First-principles data

We ran r2SCAN+rVV10 on monoclinic C8H16HgN6S2 [C2/c, monoclinic] and found that its electron mass (along b) is 1.2 m_e, its electron mass (at 4° from the normal to the bc plane) is 1.6 m_e and its electron mass (at 4° from c) is 8.0 m_e.
When V2RuRh [C2/m] is calculated with r2SCAN, the mean Bader charge (V) is 1.08 e, the mean Bader charge (Ru) is -1.01 e and the mean Bader charge (Rh) is -1.15 e.
We ran r2SCAN on monoclinic Ag4Te2Se [C2/m, monoclinic] and found that its absorption of a small sphere in water (400 to 700 nm) is 11 μm²/μm³ and its absorption of a small sphere in water (700 to 1350 nm) is 3.3 μm²/μm³.
We ran r2SCAN on monoclinic ordered W0.5Mo0.5Rh2 [C2/m, monoclinic] and found that its reflectance (450 nm) is 69 %, its reflectance (550 nm) is 63 %, its reflectance (633 nm) is 67 % and its reflectance (650 nm) is 67 %.
We ran r2SCAN on BaAgIn2 [R3m] and found that its colour CIELAB (L*) is 73, its colour CIELAB (a*) is 6, its colour CIELAB (b*) is -3 and its colour CIELAB (C*) is 7.
We ran r2SCAN on SmIr4B4 [P42/n] and found that its interband ε2 (0.5 eV) is 46, its interband ε2 (0.75 eV) is 32, its interband ε2 (1 eV) is 18, its interband ε2 (1.25 eV) is 19, its interband ε2 (1.5 eV) is 18 and its interband ε2 (2 eV) is 19.
We ran r2SCAN+rVV10 on rhombohedral Rh3Te8 [R-3, rhombohedral] and found that its elastic constant (C11) is 134 GPa, its elastic constant (C12) is 41.1 GPa, its elastic constant (C13) is 42.3 GPa, its elastic constant (C33) is 128 GPa, its elastic constant (C44) is 59.6 GPa and its elastic constant (C14) is 11.0 GPa.
When tetragonal Na2BaVSe4 [I-42m, tetragonal] is calculated with r2SCAN+rVV10, the states at the Fermi level is 0.20 per eV per atom.